{"compound": "In3Cu3Sn2", "space_group": "Pmm2, #25", "method": "MACE-MPA-0 (machine-learned potential)", "formation energy [eV per atom]": 0.16}
{"compound": "FePt2Mn", "space_group": "Pmmm, #47", "method": "PET-OMat-S (machine-learned potential)", "remark": "not the ground state", "formation energy [eV per atom]": -0.28}
{"compound": "YScN2", "space_group": "P4/mmm, #123", "method": "GGA-PBEsol", "formation energy [eV per atom]": -1.90}
{"compound": "Ti2SiO", "space_group": "Cmmm", "method": "GGA-PBE", "formation energy [eV per atom]": -1.21}
{"compound": "Cu6AlGa", "space_group": "Pmm2, #25", "method": "PBEsol+D3", "remark": "doubtful: it includes the strain energy of another functional's geometry", "formation energy [eV per atom]": -0.18}
{"compound": "InAlS3", "space_group": "P6_3/mmc, #194", "method": "r²SCAN", "remark": "doubtful: it includes the strain energy of another functional's geometry", "formation energy [eV per atom]": -0.93}
{"compound": "Sc2TaNbO8", "space_group": "P2, #3", "method": "MACE-MPA-0+D3(BJ) (machine-learned potential)", "formation energy [eV per atom]": -3.32}
{"compound": "NaCl-type ZnSe", "method": "LDA", "formation energy [eV per atom]": -0.40, "measured": "ZnSe (F-43m): formation enthalpy = -38 kcal/mol (298 K)"}
{"compound": "GeAs2S2Te2", "space_group": "Imm2, #44", "method": "LDA", "remark": "doubtful: it includes the strain energy of another functional's geometry", "formation energy [eV per atom]": -0.03}
{"compound": "GaSb3Se4Te2", "space_group": "R3m, #160", "method": "PBE+D3(BJ)", "formation energy [eV per atom]": -0.25}
{"compound": "MgCoPCl", "space_group": "I-4m2, #119", "method": "GGA-PBE", "remark": "not the ground state", "formation energy [eV per atom]": -0.40}
{"compound": "PdPtGe2", "space_group": "Pmn21", "method": "rSCAN", "remark": "doubtful: it includes the strain energy of another functional's geometry", "formation energy [eV per atom]": -0.45}